DFT results

amorphous InGaZnO4, Zn atom (bonded to 4 O at 1.91 to 1.99 Å), pristine, quenched model 1; HSE06 on r²SCAN geometries (remark: such values missed their lab check; a learned potential made the glass); quadrupole coupling C_Q of ⁶⁷Zn: 22.3 MHz